DFT results

1. alpha-silver aluminate: r²SCAN + SOC valence spin splitting 0.00 meV, valence spin splitting coefficient α 0.00 eV Å, conduction spin splitting 0.00 meV, conduction spin splitting coefficient α 0.00 eV Å
2. CsSO3Cl in P21/c: r²SCAN + SOC valence spin splitting 0.00 meV, valence spin splitting coefficient α 0.00 eV Å, conduction spin splitting 0.00 meV, conduction spin splitting coefficient α 0.00 eV Å
3. lithium niobate in C2/c, No. 15: r²SCAN + SOC valence spin splitting 0.00 meV, valence spin splitting coefficient α 0.00 eV Å, conduction spin splitting 0.00 meV, conduction spin splitting coefficient α 0.00 eV Å
4. C10H10Ag3N3O12S2 in Pc: r²SCAN + SOC valence spin splitting 2 meV, conduction spin splitting 0.00 meV